Calculated properties

| formula | method | remark | result |
|---|---|---|---|
| Si73H27 glass (1.958 g/cc) | r²SCAN+rVV10 | a learned potential made the glass; this method failed its lab check; its conductivities tend to be low | Allen-Feldman thermal conductivity (100 K) 0.319 W/(m K); Allen-Feldman thermal conductivity (150 K) 0.408 W/(m K); Allen-Feldman thermal conductivity (200 K) 0.460 W/(m K); Allen-Feldman thermal conductivity (250 K) 0.492 W/(m K); Allen-Feldman thermal conductivity (400 K) 0.537 W/(m K); Allen-Feldman thermal conductivity (500 K) 0.549 W/(m K) |
| 49.5In2O3·33.9Ga2O3·16.5HfO2 glass | r²SCAN+rVV10 | a learned potential made the glass; this method failed its lab check; its conductivities tend to be low | Allen-Feldman thermal conductivity (100 K) 0.439 W/(m K); Allen-Feldman thermal conductivity (150 K) 0.581 W/(m K); Allen-Feldman thermal conductivity (200 K) 0.680 W/(m K); Allen-Feldman thermal conductivity (250 K) 0.749 W/(m K); Allen-Feldman thermal conductivity (400 K) 0.856 W/(m K); Allen-Feldman thermal conductivity (500 K) 0.888 W/(m K) |
| Ge16Sb48Te36 glass | r²SCAN+rVV10 | a learned potential made the glass; this method failed its lab check; its conductivities tend to be low | Allen-Feldman thermal conductivity (600 K) 0.147 W/(m K) |
| amorphous Si65H35 at 2.146 g/cm³ | r²SCAN+rVV10 | a learned potential made the glass; this method failed its lab check; its conductivities tend to be low | Allen-Feldman thermal conductivity (100 K) 0.337 W/(m K); Allen-Feldman thermal conductivity (150 K) 0.430 W/(m K); Allen-Feldman thermal conductivity (200 K) 0.489 W/(m K); Allen-Feldman thermal conductivity (250 K) 0.527 W/(m K); Allen-Feldman thermal conductivity (400 K) 0.583 W/(m K); Allen-Feldman thermal conductivity (500 K) 0.600 W/(m K) |
| La0.53Al0.29Sr0.18O1.097N0.209 glass | r²SCAN+rVV10 | a learned potential made the glass; this method failed its lab check; its conductivities tend to be low | Allen-Feldman thermal conductivity (100 K) 0.392 W/(m K); Allen-Feldman thermal conductivity (150 K) 0.517 W/(m K); Allen-Feldman thermal conductivity (200 K) 0.601 W/(m K); Allen-Feldman thermal conductivity (250 K) 0.656 W/(m K); Allen-Feldman thermal conductivity (400 K) 0.739 W/(m K); Allen-Feldman thermal conductivity (500 K) 0.763 W/(m K) |
| B55C28H17 glass (2.052 g/cc) | r²SCAN+rVV10 | a learned potential made the glass; this method failed its lab check; its conductivities tend to be low | Allen-Feldman thermal conductivity (600 K) 1.77 W/(m K) |
| amorphous As45S34Se21 | r²SCAN+rVV10 | a learned potential made the glass; this method failed its lab check; its conductivities tend to be low | Allen-Feldman thermal conductivity (600 K) 0.155 W/(m K) |
| amorphous Hf48Y26Al20Zr6 oxide | r²SCAN+rVV10 | a learned potential made the glass; this method failed its lab check; its conductivities tend to be low | Allen-Feldman thermal conductivity (600 K) 1.03 W/(m K) |
| amorphous Si50H27N13B10 at 1.971 g/cm³ | r²SCAN+rVV10 | a learned potential made the glass; this method failed its lab check; its conductivities tend to be low | Allen-Feldman thermal conductivity (100 K) 0.322 W/(m K); Allen-Feldman thermal conductivity (150 K) 0.425 W/(m K); Allen-Feldman thermal conductivity (200 K) 0.488 W/(m K); Allen-Feldman thermal conductivity (250 K) 0.527 W/(m K); Allen-Feldman thermal conductivity (400 K) 0.582 W/(m K); Allen-Feldman thermal conductivity (500 K) 0.598 W/(m K) |
| 53.6TiO2·37.2GeO2·9.3Al2O3 glass | r²SCAN+rVV10 | a learned potential made the glass; this method failed its lab check; its conductivities tend to be low | Allen-Feldman thermal conductivity (100 K) 0.453 W/(m K); Allen-Feldman thermal conductivity (150 K) 0.646 W/(m K); Allen-Feldman thermal conductivity (200 K) 0.784 W/(m K); Allen-Feldman thermal conductivity (250 K) 0.885 W/(m K); Allen-Feldman thermal conductivity (400 K) 1.06 W/(m K); Allen-Feldman thermal conductivity (500 K) 1.11 W/(m K) |
| Si66.6N33.2H0.2 glass (2.9 g/cc) | r²SCAN+rVV10 | a learned potential made the glass; this method failed its lab check; its conductivities tend to be low | Allen-Feldman thermal conductivity (100 K) 0.447 W/(m K); Allen-Feldman thermal conductivity (150 K) 0.661 W/(m K); Allen-Feldman thermal conductivity (200 K) 0.803 W/(m K); Allen-Feldman thermal conductivity (250 K) 0.896 W/(m K); Allen-Feldman thermal conductivity (400 K) 1.03 W/(m K); Allen-Feldman thermal conductivity (500 K) 1.08 W/(m K) |
| amorphous Ge24Sn11Se38Te27 | r²SCAN+rVV10 | a learned potential made the glass; this method failed its lab check; its conductivities tend to be low | Allen-Feldman thermal conductivity (100 K) 0.132 W/(m K); Allen-Feldman thermal conductivity (150 K) 0.138 W/(m K); Allen-Feldman thermal conductivity (200 K) 0.141 W/(m K); Allen-Feldman thermal conductivity (250 K) 0.142 W/(m K); Allen-Feldman thermal conductivity (400 K) 0.143 W/(m K); Allen-Feldman thermal conductivity (500 K) 0.143 W/(m K) |
| Al0.53Y0.47O0.766N0.49 glass | r²SCAN+rVV10 | a learned potential made the glass; this method failed its lab check; its conductivities tend to be low | Allen-Feldman thermal conductivity (100 K) 0.419 W/(m K); Allen-Feldman thermal conductivity (150 K) 0.604 W/(m K); Allen-Feldman thermal conductivity (200 K) 0.741 W/(m K); Allen-Feldman thermal conductivity (250 K) 0.839 W/(m K); Allen-Feldman thermal conductivity (400 K) 0.999 W/(m K); Allen-Feldman thermal conductivity (500 K) 1.05 W/(m K) |
| 22B2O3·41.5GeO2·36.6SiO2 glass | r²SCAN+rVV10 | a learned potential made the glass; this method failed its lab check; its conductivities tend to be low | Allen-Feldman thermal conductivity (600 K) 0.659 W/(m K) |
| Sn15Te85 glass | r²SCAN+rVV10 | a learned potential made the glass; this method failed its lab check; its conductivities tend to be low | Allen-Feldman thermal conductivity (600 K) 0.163 W/(m K) |
| Si55H45 glass (1.650 g/cc) | r²SCAN+rVV10 | a learned potential made the glass; this method failed its lab check; its conductivities tend to be low | Allen-Feldman thermal conductivity (600 K) 0.424 W/(m K) |
| Si78N6H16 glass (2.285 g/cc) | r²SCAN+rVV10 | a learned potential made the glass; this method failed its lab check; its conductivities tend to be low | Allen-Feldman thermal conductivity (600 K) 0.715 W/(m K) |
| 43.6SiO2·21.2Al2O3·35.2HfO2 glass | r²SCAN+rVV10 | a learned potential made the glass; this method failed its lab check; its conductivities tend to be low | Allen-Feldman thermal conductivity (100 K) 0.355 W/(m K); Allen-Feldman thermal conductivity (150 K) 0.514 W/(m K); Allen-Feldman thermal conductivity (200 K) 0.633 W/(m K); Allen-Feldman thermal conductivity (250 K) 0.721 W/(m K); Allen-Feldman thermal conductivity (400 K) 0.874 W/(m K); Allen-Feldman thermal conductivity (500 K) 0.926 W/(m K) |
| 83In2O3·5.7Ga2O3·11.3SiO2 glass | r²SCAN+rVV10 | a learned potential made the glass; this method failed its lab check; its conductivities tend to be low | Allen-Feldman thermal conductivity (100 K) 0.438 W/(m K); Allen-Feldman thermal conductivity (150 K) 0.570 W/(m K); Allen-Feldman thermal conductivity (200 K) 0.660 W/(m K); Allen-Feldman thermal conductivity (250 K) 0.721 W/(m K); Allen-Feldman thermal conductivity (400 K) 0.812 W/(m K); Allen-Feldman thermal conductivity (500 K) 0.838 W/(m K) |
| 50.4Ta2O5·49.6HfO2 glass | r²SCAN+rVV10 | a learned potential made the glass; this method failed its lab check; its conductivities tend to be low | Allen-Feldman thermal conductivity (600 K) 0.824 W/(m K) |
| Si0.86Ca0.14O0.589N0.847 glass | r²SCAN+rVV10 | a learned potential made the glass; this method failed its lab check; its conductivities tend to be low | Allen-Feldman thermal conductivity (100 K) 0.439 W/(m K); Allen-Feldman thermal conductivity (150 K) 0.673 W/(m K); Allen-Feldman thermal conductivity (200 K) 0.847 W/(m K); Allen-Feldman thermal conductivity (250 K) 0.976 W/(m K); Allen-Feldman thermal conductivity (400 K) 1.21 W/(m K); Allen-Feldman thermal conductivity (500 K) 1.29 W/(m K) |
| amorphous Ge30As7S35Te28 | r²SCAN+rVV10 | a learned potential made the glass; this method failed its lab check; its conductivities tend to be low | Allen-Feldman thermal conductivity (600 K) 0.153 W/(m K) |
| 67.9SiO2·21.2La2O3·10.9SrO glass | r²SCAN+rVV10 | a learned potential made the glass; this method failed its lab check; its conductivities tend to be low | Allen-Feldman thermal conductivity (100 K) 0.359 W/(m K); Allen-Feldman thermal conductivity (150 K) 0.465 W/(m K); Allen-Feldman thermal conductivity (200 K) 0.537 W/(m K); Allen-Feldman thermal conductivity (250 K) 0.587 W/(m K); Allen-Feldman thermal conductivity (400 K) 0.677 W/(m K); Allen-Feldman thermal conductivity (500 K) 0.709 W/(m K) |
| 59.4SiO2·14.3Al2O3·26.3ZrO2 glass | r²SCAN+rVV10 | a learned potential made the glass; this method failed its lab check; its conductivities tend to be low | Allen-Feldman thermal conductivity (600 K) 0.999 W/(m K) |
| 90.5Ga2O3·9.5MgO glass | r²SCAN+rVV10 | a learned potential made the glass; this method failed its lab check; its conductivities tend to be low | Allen-Feldman thermal conductivity (100 K) 0.490 W/(m K); Allen-Feldman thermal conductivity (150 K) 0.660 W/(m K); Allen-Feldman thermal conductivity (200 K) 0.773 W/(m K); Allen-Feldman thermal conductivity (250 K) 0.851 W/(m K); Allen-Feldman thermal conductivity (400 K) 0.974 W/(m K); Allen-Feldman thermal conductivity (500 K) 1.01 W/(m K) |
| 46Nb2O5·54TiO2 glass | r²SCAN+rVV10 | a learned potential made the glass; this method failed its lab check; its conductivities tend to be low | Allen-Feldman thermal conductivity (100 K) 0.449 W/(m K); Allen-Feldman thermal conductivity (150 K) 0.627 W/(m K); Allen-Feldman thermal conductivity (200 K) 0.754 W/(m K); Allen-Feldman thermal conductivity (250 K) 0.846 W/(m K); Allen-Feldman thermal conductivity (400 K) 1.00 W/(m K); Allen-Feldman thermal conductivity (500 K) 1.05 W/(m K) |
| 78.8ZnO·15.2In2O3·6.1Al2O3 glass | r²SCAN+rVV10 | a learned potential made the glass; this method failed its lab check; its conductivities tend to be low | Allen-Feldman thermal conductivity (100 K) 0.451 W/(m K); Allen-Feldman thermal conductivity (150 K) 0.582 W/(m K); Allen-Feldman thermal conductivity (200 K) 0.671 W/(m K); Allen-Feldman thermal conductivity (250 K) 0.730 W/(m K); Allen-Feldman thermal conductivity (400 K) 0.819 W/(m K); Allen-Feldman thermal conductivity (500 K) 0.845 W/(m K) |
| Ge28Se20S52 glass | r²SCAN+rVV10 | a learned potential made the glass; this method failed its lab check; its conductivities tend to be low | Allen-Feldman thermal conductivity (600 K) 0.178 W/(m K) |
| Si7Sb18Te70Se5 glass | r²SCAN+rVV10 | a learned potential made the glass; this method failed its lab check; its conductivities tend to be low | Allen-Feldman thermal conductivity (100 K) 0.130 W/(m K); Allen-Feldman thermal conductivity (150 K) 0.134 W/(m K); Allen-Feldman thermal conductivity (200 K) 0.136 W/(m K); Allen-Feldman thermal conductivity (250 K) 0.137 W/(m K); Allen-Feldman thermal conductivity (400 K) 0.138 W/(m K); Allen-Feldman thermal conductivity (500 K) 0.138 W/(m K) |
| 35.1Ta2O5·64.9TiO2 glass | r²SCAN+rVV10 | a learned potential made the glass; this method failed its lab check; its conductivities tend to be low | Allen-Feldman thermal conductivity (100 K) 0.382 W/(m K); Allen-Feldman thermal conductivity (150 K) 0.540 W/(m K); Allen-Feldman thermal conductivity (200 K) 0.656 W/(m K); Allen-Feldman thermal conductivity (250 K) 0.742 W/(m K); Allen-Feldman thermal conductivity (400 K) 0.888 W/(m K); Allen-Feldman thermal conductivity (500 K) 0.937 W/(m K) |
| 65.2HfO2·24.3GeO2·10.5Ta2O5 glass | r²SCAN+rVV10 | a learned potential made the glass; this method failed its lab check; its conductivities tend to be low | Allen-Feldman thermal conductivity (600 K) 0.881 W/(m K) |
| amorphous Si72Al28 oxynitride with 51% N | r²SCAN+rVV10 | a learned potential made the glass; this method failed its lab check; its conductivities tend to be low | Allen-Feldman thermal conductivity (100 K) 0.488 W/(m K); Allen-Feldman thermal conductivity (150 K) 0.771 W/(m K); Allen-Feldman thermal conductivity (200 K) 0.985 W/(m K); Allen-Feldman thermal conductivity (250 K) 1.14 W/(m K); Allen-Feldman thermal conductivity (400 K) 1.43 W/(m K); Allen-Feldman thermal conductivity (500 K) 1.52 W/(m K) |